Relaxed structures from a DFT study of these cases:
- an As dangling bond (backed by one Al, one Ga and one In) with added NH2 near the interface of Al2O3 on As-terminated In0.5Ga0.5As(001)
- an As dangling bond (backed by one Al, one Ga and one In) near the interface of Al2O3 on As-terminated In0.5Ga0.5As(001)

They can include metastable forms and reference structures, such as a clean host or a free molecule. Learned potentials proposed many of the starting structures, and made any amorphous part.

A periodic cell (Al58As56Ga24H5In24NO81), relaxed in r2SCAN:
249
Lattice="11.849 0 0 0 11.7451 0 -0.5169 -0.4714 31.2563" pbc="T T T"
As 0.948 0.739 0.232
As 7.942 2.066 0.237
As 8.24 7.825 0.241
As 4.205 4.84 0.257
As 10.661 4.828 0.402
N 5.597 6.169 0.493
As 0.683 6.493 0.512
As 3.415 9.336 0.622
As 9.703 9.766 0.643
H 6.226 5.789 1.205
In 5.718 8.53 1.448
In 11.795 2.744 1.573
Ga 2.657 11.455 1.622
In 5.693 2.906 1.678
Ga 8.503 -0.019 1.768
Ga 9.059 5.976 1.859
In 11.735 8.613 1.91
Ga 2.623 5.744 1.971
As 4.101 1.281 3.035
As 10.062 1.384 3.117
As 7.375 4.435 3.094
As 7.199 10.084 3.138
As 1.414 4.098 3.309
As 4.134 7.227 3.276
As 1.399 10.151 3.344
As 10.16 7.301 3.537
Ga 8.674 2.826 4.583
In 5.672 11.608 4.618
Ga 2.842 2.71 4.695
In 5.7 5.719 4.712
Ga 8.628 8.761 4.748
In 11.567 11.626 4.688
In 11.72 5.631 4.793
Ga 2.768 8.655 4.751
As 1.411 1.29 6.147
As 7.304 1.343 6.07
As 4.16 4.193 6.179
As 10.005 4.226 6.165
As 1.424 7.176 6.211
As 7.284 7.229 6.167
As 4.128 10.158 6.175
As 10.017 10.174 6.207
Ga 8.658 -0.09 7.606
In 11.661 2.774 7.61
Ga 2.786 5.692 7.622
Ga 8.659 5.75 7.611
In 11.635 8.655 7.64
Ga 2.754 11.587 7.646
In 5.755 2.752 7.651
In 5.714 8.692 7.663
As 4.134 1.299 9.119
As 10.048 1.325 9.077
As 1.396 4.261 9.083
As 7.317 4.28 9.1
As 4.124 7.167 9.083
As 10.02 7.195 9.105
As 1.396 10.12 9.11
As 7.325 10.182 9.099
Ga 2.767 2.798 10.544
Ga 8.712 2.815 10.526
In 5.743 -0.141 10.621
In 11.642 -0.14 10.558
In 5.694 5.723 10.588
In 11.613 5.699 10.557
Ga 2.756 8.61 10.55
Ga 8.676 8.705 10.571
As 1.374 1.374 12
As 7.359 1.403 12.028
As 1.354 7.162 12.014
As 7.291 7.219 12.018
As 4.166 10.039 12.001
As 4.112 4.233 12.068
As 10.064 4.2 12.057
As 10.066 10.157 12.053
Ga 2.78 -0.165 13.31
Ga 8.649 5.706 13.409
Ga 8.752 -0.024 13.487
Ga 2.663 5.665 13.491
In -0.197 8.65 13.517
In -0.175 2.784 13.61
In 5.787 2.836 13.565
In 5.737 8.632 13.608
As 4.13 1.238 14.792
As 1.418 10.245 14.828
As 3.994 7.106 14.946
As 9.96 7.134 14.877
As 7.404 10.267 14.893
As 1.38 4.242 15.147
As 7.312 4.416 15.062
As 10.119 1.332 15.151
Ga 8.774 8.776 16.316
Ga 2.841 8.853 16.283
In 5.617 -0.209 16.373
Ga 2.776 2.515 16.413
Ga 8.692 2.923 16.466
In 11.519 5.782 16.485
In -0.098 -0.238 16.627
In 5.513 5.714 16.585
As 0.745 7.969 17.511
As 6.576 7.969 17.511
H 8.418 0.318 17.733
As 2.118 0.578 17.79
As 7.314 1.358 17.766
As 4.559 3.502 17.759
As 10.63 9.458 17.933
As 4.662 9.597 17.872
As 9.982 4.507 18.243
H 1.064 7.674 18.963
Al 3.007 3.963 19.434
O 9.614 -0.231 19.738
O 1.407 4.677 19.744
O 6.881 5.901 19.819
Al -0.167 3.761 19.856
Al 6.923 7.853 19.902
O 0.001 1.975 19.962
Al 8.636 5.715 19.967
Al 1.576 1.072 20.08
Al 7.471 1.754 20.19
O 6.947 9.627 20.177
O 4.53 0.373 20.307
O 8.776 7.491 20.394
Al 10.408 1.062 20.496
O 9.139 2.345 20.519
Al 8.34 10.678 20.51
O 3.825 5.175 20.55
Al 5.634 10.837 20.613
Al 4.506 1.987 20.746
O 2.745 2.513 20.652
O 6.109 2.812 20.702
Al 5.479 5.757 20.871
O 7.136 0.177 20.951
Al 2.135 5.855 21.032
O 5.462 7.526 21.081
O 1.147 -0.101 21.283
O 2.642 7.532 21.397
O 11.15 3.88 21.584
O 8.744 4.968 21.598
O 0.392 6.404 21.59
Al 9.855 8.253 21.649
O -0.296 8.907 21.834
O 9.137 9.878 21.873
Al 9.342 3.335 22.014
Al 4.151 8.332 22
O 4.742 10.05 22.004
O 10.505 0.75 22.276
O 6.244 5.143 22.402
Al 1.09 7.867 22.377
Al 0.662 10.415 22.364
O 4.421 2.67 22.489
Al 6.186 3.341 22.456
O 1.994 4.777 22.492
O 7.803 2.562 22.643
Al 0.193 5.002 22.621
Al 2.718 3.209 22.729
Al 7.931 5.911 22.913
O 9.3 7.17 22.979
O 1.947 9.411 23.021
Al 9.747 10.86 23.209
Al 11.419 1.856 23.333
O 1.247 2.433 23.3
Al 4.804 10.987 23.569
O 5.899 0.754 23.74
O 10.109 3.013 23.673
O 4.115 7.728 23.707
O 11.421 10.735 23.813
O 8.481 0.026 24.004
Al 7.483 1.484 24.007
O 3.541 0.524 24.107
O 1.246 7.309 24.076
O 7.104 7.073 24.221
O 6.119 3.161 24.306
O -0.393 5.179 24.309
Al 4.644 1.95 24.425
O 8.319 4.864 24.377
O 6.145 10.011 24.358
Al 2.595 8.578 24.548
O 9.073 9.441 24.524
O 3.231 3.304 24.607
Al 8.829 7.719 24.617
Al 5.407 7.194 24.774
O 3.78 9.977 24.839
Al 9.966 4.31 24.898
Al 7.727 10.447 24.95
O -0.024 1.404 25.009
Al 6.687 4.633 25.1
Al 1.536 2.393 25.203
O 5.126 5.489 25.259
Al 0.83 6.093 25.306
Al -0.123 -0.284 25.392
Al 3.032 -0.291 25.663
O 7.908 1.67 25.799
Al 3.615 4.618 25.798
O 2.488 5.901 25.928
O 9.599 6.953 25.943
O 1.367 10.745 25.925
Al 5.332 9.852 25.981
O 0.987 3.682 26.236
O 2.468 1.306 26.279
O 4.951 1.97 26.252
O 5.34 8.093 26.312
O 2.254 8.444 26.305
O 9.867 3.46 26.443
O 10.325 0.036 26.474
Al 9.538 1.667 26.592
O 7.122 10.254 26.585
O 6.825 4.095 26.748
Al 6.565 2.328 26.757
O 0.318 6.713 26.891
O 4.425 11.111 26.873
Al 10.603 7.545 27.237
O 11.161 9.247 27.249
Al 1.151 9.557 27.328
O 3.532 3.856 27.442
Al 3.514 2.035 27.53
Al 2.155 6.992 27.455
Al 1.1 3.645 27.973
Al 5.21 7.62 28.046
Al 10.637 10.817 27.981
O 3.835 6.528 28.241
Al 7.71 10.003 28.246
Al 9.698 3.704 28.296
Al 6.768 4.85 28.339
O 8.44 8.448 28.329
O 9.388 1.926 28.363
O 6.91 2.015 28.42
O 0.476 11.13 28.367
O 6.585 6.583 28.46
O 1.867 2.132 28.618
O 1.779 8.444 28.643
Al 4.761 11.21 28.641
O 11.357 4.093 28.685
O 1.691 5.269 28.705
O 9.061 11.105 28.712
O 8.476 4.916 28.752
O 10.375 6.749 28.83
O 4.704 9.155 28.782
O 4.466 1.336 28.895
Al 3.598 4.893 28.962
O 6.559 11.156 29.001
Al 8.483 6.864 29.11
Al 8.007 0.793 29.202
O 5.437 4.096 29.219
O 2.984 11.037 29.18
Al 1.562 0.456 29.348
Al -0.073 5.715 29.367
Al 3.056 9.274 29.582
Al 5.687 2.346 29.7
H 9.641 9.516 30.483
H 5.64 5.694 30.899

A periodic cell (Al58As56Ga24H5In24NO81), relaxed in r2SCAN:
249
Lattice="11.849 0 0 0 11.7451 0 -0.5169 -0.4714 31.2563" pbc="T T T"
As 0.954 0.721 0.202
As 7.965 1.968 0.253
As 3.718 4.108 0.258
As 8.132 7.643 0.333
As 10.652 4.805 0.462
As 0.721 6.412 0.602
As 3.453 9.338 0.598
As 9.618 9.627 0.682
In 11.778 2.681 1.581
In 5.738 8.711 1.612
Ga 2.656 11.456 1.612
In 5.699 3.036 1.737
Ga 8.503 11.697 1.759
In 11.731 8.544 1.928
Ga 9.039 5.885 1.953
Ga 2.635 5.445 2.055
As 4.128 1.281 3.03
As 10.078 1.307 3.138
As 7.434 4.37 3.179
As 4.172 7.08 3.171
As 7.251 10.121 3.238
As 1.417 10.104 3.314
As 1.306 3.988 3.433
As 10.156 7.265 3.575
Ga 8.707 2.756 4.623
Ga 2.84 2.631 4.727
In 5.73 5.674 4.726
Ga 2.809 8.578 4.672
In 5.642 11.623 4.666
In 11.596 11.563 4.699
Ga 8.645 8.706 4.814
In 11.684 5.606 4.874
As 7.318 1.307 6.109
As 1.419 1.22 6.18
As 4.166 4.153 6.177
As 10 4.166 6.223
As 1.466 7.146 6.195
As 7.283 7.183 6.204
As 4.127 10.086 6.155
As 10.038 10.138 6.235
In 11.682 2.725 7.638
Ga 2.805 5.655 7.623
Ga 8.658 5.702 7.648
In 11.669 8.614 7.645
Ga 8.67 11.617 7.633
In 5.761 2.73 7.671
In 5.715 8.662 7.68
Ga 2.763 11.515 7.655
As 4.141 1.254 9.115
As 10.057 1.29 9.097
As 1.414 4.23 9.086
As 7.312 4.249 9.132
As 4.129 7.134 9.093
As 10.039 7.161 9.106
As 1.405 10.077 9.133
As 7.331 10.147 9.11
Ga 2.78 2.763 10.544
Ga 8.72 2.784 10.54
In 5.694 5.701 10.61
In 11.626 5.664 10.56
Ga 2.766 8.572 10.566
Ga 8.69 8.673 10.573
In 5.753 11.58 10.629
In 11.652 11.573 10.574
As 1.381 1.352 12.003
As 7.365 1.378 12.034
As 1.358 7.13 12.018
As 7.301 7.199 12.022
As 4.174 10.015 12.002
As 4.115 4.201 12.074
As 10.073 4.174 12.058
As 10.069 10.13 12.058
Ga 2.789 -0.187 13.309
Ga 8.659 5.684 13.408
Ga 8.758 -0.043 13.491
Ga 2.667 5.637 13.495
In -0.192 8.623 13.514
In -0.169 2.763 13.615
In 5.798 2.817 13.571
In 5.75 8.621 13.611
As 4.137 1.222 14.785
As 1.414 10.227 14.814
As 3.996 7.098 14.93
As 9.962 7.119 14.873
As 7.409 10.259 14.899
As 1.382 4.225 15.148
As 7.318 4.407 15.057
As 10.117 1.32 15.154
Ga 2.845 8.848 16.268
Ga 8.777 8.762 16.314
In 5.618 -0.215 16.377
Ga 2.787 2.503 16.406
Ga 8.69 2.918 16.471
In 11.524 5.775 16.481
In 5.513 5.715 16.568
In -0.098 11.493 16.616
As 0.75 7.962 17.502
As 6.577 7.967 17.502
As 4.568 3.521 17.728
H 8.409 0.325 17.756
As 2.119 0.553 17.761
As 7.302 1.365 17.775
As 10.633 9.446 17.924
As 4.654 9.588 17.859
As 9.977 4.522 18.241
H 1.07 7.665 18.953
Al 3.022 3.974 19.411
O 9.642 -0.207 19.729
O 1.419 4.696 19.724
Al -0.155 3.784 19.836
O 6.89 5.922 19.814
O 0.005 2.002 19.925
Al 6.93 7.878 19.893
Al 1.582 1.096 20.037
Al 8.642 5.74 19.968
Al 7.457 1.782 20.2
O 6.962 9.657 20.159
O 4.554 0.383 20.325
O 8.782 7.515 20.393
Al 10.418 1.099 20.485
O 9.131 2.37 20.51
O 2.758 2.507 20.544
O 3.83 5.194 20.533
Al 8.363 10.704 20.491
Al 5.666 10.863 20.638
O 6.081 2.821 20.718
Al 4.479 1.993 20.778
Al 5.481 5.784 20.856
O 7.165 0.198 20.962
Al 2.146 5.875 21.003
O 5.466 7.555 21.064
O 1.155 -0.055 21.263
O 2.657 7.557 21.36
O 0.394 6.443 21.536
O 11.156 3.894 21.57
O 8.753 5.002 21.606
Al 9.87 8.279 21.64
O -0.284 8.954 21.807
O 9.15 9.903 21.857
Al 9.341 3.361 22.001
Al 4.157 8.36 21.989
O 4.768 10.071 22.015
O 10.52 0.807 22.269
Al 1.109 7.915 22.312
Al 0.678 10.461 22.345
O 6.238 5.175 22.39
O 4.376 2.726 22.497
Al 6.165 3.379 22.461
O 1.975 4.815 22.484
O 7.794 2.612 22.633
Al 0.171 5.055 22.578
Al 2.72 3.296 22.867
Al 7.923 5.946 22.915
O 9.329 7.196 22.98
O 1.972 9.454 22.982
Al 9.754 10.889 23.192
Al 11.422 1.901 23.349
O 1.258 2.467 23.375
Al 4.804 11.033 23.567
O 5.889 0.815 23.7
O 10.096 3.047 23.668
O 4.117 7.748 23.693
O 11.436 10.79 23.793
O 8.488 0.064 23.974
Al 7.484 1.512 23.976
O 1.253 7.354 23.995
O 3.548 0.566 24.13
O 7.102 7.156 24.143
O 6.114 3.196 24.308
O 11.441 5.21 24.272
O 8.307 4.915 24.404
O 6.17 10.109 24.366
Al 4.649 1.988 24.454
Al 2.59 8.611 24.531
O 9.093 9.494 24.498
Al 8.805 7.779 24.59
O 3.254 3.363 24.664
Al 5.423 7.213 24.741
O 3.783 10.005 24.829
Al 9.96 4.34 24.887
Al 7.762 10.502 24.971
O -0.076 1.463 25.057
Al 6.707 4.612 25.163
Al 0.836 6.149 25.204
Al 1.512 2.421 25.286
O 5.179 5.524 25.297
Al -0.14 -0.246 25.384
Al 3.045 -0.251 25.68
O 7.92 1.675 25.768
Al 3.632 4.697 25.839
O 2.452 5.925 25.855
O 1.361 10.809 25.913
O 9.462 7.05 25.992
Al 5.353 9.888 25.956
O 2.497 1.351 26.32
O 4.96 2.003 26.271
O 1.015 3.713 26.318
O 5.377 8.133 26.266
O 2.183 8.477 26.277
O 10.272 0.029 26.438
O 9.877 3.494 26.441
Al 9.556 1.687 26.552
O 7.159 10.23 26.601
O 0.241 6.78 26.716
Al 6.587 2.267 26.776
O 6.905 4.027 26.795
O 4.452 11.132 26.854
Al 10.61 7.568 27.174
O 11.107 9.284 27.238
Al 1.116 9.603 27.293
O 3.707 4.003 27.514
Al 2.002 6.982 27.459
Al 3.527 2.14 27.583
Al 5.085 7.672 27.958
Al 10.608 10.853 27.957
Al 1.118 3.789 28.055
O 3.647 6.697 28.107
O 9.416 1.904 28.335
Al 9.732 3.688 28.289
Al 7.622 9.911 28.293
O 0.43 11.221 28.322
O 6.941 1.872 28.41
Al 6.87 4.732 28.405
O 5.954 6.199 28.452
O 8.025 8.244 28.487
O 1.89 2.227 28.618
O 1.467 5.506 28.612
O 1.661 8.519 28.632
Al 4.727 11.193 28.627
O 4.641 9.192 28.747
O 9.031 10.986 28.719
O 11.332 4.096 28.79
O 8.551 5.009 28.753
Al 4.319 5.177 28.825
O 4.465 1.306 28.888
O 10.44 6.875 28.854
O 6.521 11.096 29.039
O 2.931 11.059 29.138
Al 8.029 0.699 29.214
Al 1.548 0.526 29.3
Al 8.685 6.85 29.32
O 5.645 3.907 29.366
Al -0.098 5.746 29.455
Al 2.982 9.295 29.536
Al 5.742 2.174 29.743
H 9.52 9.358 30.502
N 3.815 5.362 30.654
H 3.057 6.031 30.803
H 4.603 5.713 31.198

A periodic cell (Al58As56Ga24H5In24NO81), relaxed in r2SCAN:
249
Lattice="11.849 0 0 0 11.7451 0 -0.5169 -0.4714 31.2563" pbc="T T T"
As 0.94 0.748 0.225
As 7.931 2.072 0.23
As 8.232 7.831 0.234
As 4.196 4.848 0.251
As 10.654 4.837 0.396
N 5.589 6.177 0.486
As 0.675 6.503 0.504
As 3.407 9.345 0.616
As 9.693 9.773 0.637
H 6.221 5.794 1.193
In 5.709 8.536 1.444
In 11.786 2.752 1.568
Ga 2.647 11.462 1.615
In 5.685 2.915 1.673
Ga 8.493 -0.012 1.761
Ga 9.051 5.983 1.852
In 11.726 8.621 1.904
Ga 2.613 5.751 1.963
As 4.092 1.289 3.028
As 10.052 1.392 3.11
As 7.366 4.444 3.089
As 7.189 10.091 3.132
As 1.405 4.106 3.302
As 4.123 7.234 3.27
As 1.389 10.159 3.338
As 10.151 7.308 3.53
Ga 8.665 2.834 4.576
In 5.662 11.616 4.611
Ga 2.832 2.717 4.689
In 5.69 5.726 4.705
Ga 2.759 8.662 4.745
Ga 8.618 8.768 4.742
In 11.557 11.633 4.681
In 11.711 5.639 4.787
As 1.401 1.297 6.14
As 7.295 1.35 6.063
As 4.151 4.2 6.173
As 9.996 4.233 6.159
As 1.415 7.183 6.206
As 7.274 7.235 6.161
As 4.119 10.165 6.168
As 10.008 10.181 6.2
Ga 8.648 -0.083 7.599
In 5.746 2.759 7.645
In 11.652 2.781 7.604
Ga 2.776 5.699 7.616
Ga 8.65 5.756 7.604
In 11.625 8.662 7.634
Ga 2.745 11.594 7.639
In 5.705 8.7 7.657
As 4.125 1.306 9.113
As 10.038 1.332 9.07
As 1.387 4.268 9.077
As 7.307 4.287 9.094
As 4.115 7.174 9.077
As 10.011 7.202 9.099
As 1.386 10.127 9.104
As 7.315 10.188 9.093
Ga 2.757 2.805 10.537
Ga 8.703 2.821 10.52
Ga 2.747 8.617 10.544
In 5.734 -0.134 10.615
In 11.632 -0.133 10.552
In 5.685 5.731 10.581
In 11.603 5.706 10.551
Ga 8.666 8.712 10.564
As 1.364 1.381 11.994
As 7.35 1.409 12.022
As 1.345 7.169 12.008
As 7.282 7.226 12.012
As 4.157 10.046 11.995
As 10.057 10.164 12.047
As 4.103 4.24 12.062
As 10.055 4.207 12.05
Ga 2.77 -0.159 13.303
Ga 8.64 5.713 13.403
Ga 8.743 -0.017 13.48
Ga 2.654 5.672 13.484
In -0.206 8.657 13.511
In -0.185 2.79 13.604
In 5.777 2.843 13.558
In 5.728 8.639 13.602
As 4.12 1.245 14.785
As 1.409 10.251 14.822
As 3.985 7.112 14.94
As 9.951 7.141 14.871
As 7.396 10.274 14.887
As 10.111 1.338 15.145
As 1.372 4.248 15.141
As 7.303 4.422 15.055
Ga 8.766 8.783 16.311
Ga 2.832 8.86 16.277
In 5.607 -0.203 16.366
Ga 2.767 2.521 16.406
Ga 8.684 2.93 16.46
In 11.51 5.788 16.479
In -0.107 -0.232 16.621
In 5.504 5.72 16.578
As 0.737 7.975 17.504
As 6.567 7.976 17.504
H 8.407 0.325 17.726
As 2.109 0.584 17.783
As 7.303 1.366 17.758
As 4.55 3.508 17.752
As 10.622 9.464 17.928
As 4.653 9.604 17.866
As 9.973 4.513 18.236
H 1.058 7.68 18.956
Al 2.998 3.969 19.427
O 9.602 -0.224 19.73
O 1.398 4.683 19.737
Al -0.176 3.766 19.848
O 6.872 5.907 19.812
Al 6.914 7.859 19.895
O -0.008 1.98 19.955
Al 8.627 5.721 19.96
Al 1.567 1.077 20.074
Al 7.462 1.76 20.182
O 6.938 9.633 20.171
O 4.519 0.379 20.3
O 8.767 7.497 20.387
Al 10.399 1.068 20.488
O 9.13 2.351 20.511
O 3.815 5.181 20.544
Al 8.33 10.685 20.503
O 2.736 2.519 20.646
Al 5.623 10.842 20.604
Al 4.497 1.993 20.739
O 6.1 2.818 20.694
O 7.125 0.183 20.942
Al 5.47 5.763 20.864
Al 2.125 5.861 21.025
O 5.452 7.531 21.074
O 1.139 -0.097 21.276
O 2.632 7.538 21.391
O 11.14 3.885 21.577
O 8.735 4.974 21.591
O 0.382 6.41 21.583
Al 9.846 8.259 21.641
O -0.305 8.913 21.828
O 9.128 9.884 21.865
Al 9.333 3.341 22.006
Al 4.142 8.337 21.993
O 4.733 10.055 21.997
O 10.496 0.756 22.268
Al 6.177 3.347 22.449
O 6.235 5.149 22.395
Al 1.08 7.872 22.372
Al 0.653 10.421 22.358
O 4.413 2.675 22.482
O 1.984 4.782 22.484
O 7.793 2.567 22.635
Al 0.183 5.008 22.613
Al 2.709 3.213 22.719
Al 7.922 5.917 22.906
O 9.291 7.176 22.972
O 1.937 9.415 23.016
Al 9.738 10.866 23.202
Al 11.41 1.861 23.326
O 1.238 2.437 23.292
Al 4.795 10.992 23.561
O 5.89 0.759 23.733
O 10.1 3.018 23.665
O 4.106 7.734 23.7
O 11.412 10.742 23.806
O 8.471 0.032 23.996
Al 7.473 1.49 24
O 3.532 0.529 24.1
O 1.238 7.312 24.07
O 7.095 7.08 24.213
O 6.111 3.165 24.299
O -0.402 5.184 24.302
Al 4.634 1.955 24.417
O 8.31 4.87 24.37
O 6.136 10.016 24.351
Al 2.587 8.582 24.541
O 9.064 9.448 24.516
O 3.222 3.309 24.599
Al 8.82 7.726 24.61
Al 5.399 7.199 24.767
O 3.771 9.982 24.832
Al 9.957 4.315 24.891
Al 7.718 10.453 24.942
O -0.033 1.411 25.003
Al 6.679 4.637 25.093
Al 1.527 2.4 25.194
O 5.119 5.494 25.252
Al 0.823 6.094 25.3
Al -0.132 -0.278 25.386
Al 3.022 -0.286 25.656
O 7.899 1.675 25.792
Al 3.607 4.623 25.79
O 2.481 5.908 25.922
O 9.59 6.96 25.935
O 1.358 10.751 25.919
Al 5.322 9.858 25.974
O 4.941 1.975 26.244
O 0.979 3.691 26.227
O 2.458 1.312 26.27
O 5.332 8.098 26.305
O 2.245 8.45 26.299
O 9.858 3.466 26.435
O 10.316 0.041 26.467
Al 9.529 1.672 26.585
O 7.112 10.261 26.578
Al 6.556 2.333 26.75
O 6.816 4.1 26.741
O 0.31 6.717 26.884
O 4.415 11.116 26.866
Al 10.596 7.549 27.228
O 11.151 9.252 27.243
Al 1.142 9.563 27.322
O 3.524 3.861 27.434
Al 2.147 6.998 27.448
Al 3.505 2.04 27.522
Al 1.091 3.651 27.965
Al 5.202 7.625 28.04
Al 10.627 10.822 27.974
O 3.827 6.533 28.235
Al 7.699 10.009 28.239
Al 9.689 3.709 28.288
Al 6.759 4.855 28.333
O 8.428 8.454 28.324
O 9.379 1.932 28.356
O 6.901 2.019 28.413
O 0.467 11.134 28.361
O 6.575 6.587 28.454
O 1.857 2.137 28.609
O 1.771 8.449 28.637
Al 4.752 11.215 28.633
O 11.348 4.099 28.677
O 8.467 4.921 28.745
O 1.683 5.274 28.697
O 9.051 11.111 28.705
O 10.366 6.755 28.822
O 4.695 9.161 28.775
O 4.457 1.341 28.888
Al 3.59 4.899 28.955
O 6.549 11.162 28.994
Al 8.473 6.869 29.102
Al 7.998 0.799 29.196
O 5.427 4.101 29.212
O 2.975 11.043 29.173
Al 1.553 0.462 29.341
Al -0.081 5.721 29.359
Al 3.047 9.279 29.575
Al 5.678 2.35 29.693
H 9.629 9.523 30.476
H 5.628 5.707 30.889
